compound & space group & system & method & result \\
\hline
TiSi5N8 & I-4 & - & PET-OMat-S+D3(BJ) (machine-learned potential) & atomic volume 10.1 Å³ per atom \\
beta-carborundum & - & under biaxial strain of -3% in the (110) plane & PET-OMat-S (machine-learned potential) & elastic strain energy 33.46 meV per atom; average in-plane normal stress (+ tensile, − compressive) -17.82 GPa \\